Calculated properties

With DFT-r2SCAN, we obtain for ordered Hg<sub>0.5</sub>Zn<sub>0.5</sub>S (P6<sub>3</sub>mc, #186) (+1.6% [11-20] uniaxial strain) (remark: without LO-TO splitting) an ω<sub>max</sub>(Γ) of 331 1/cm.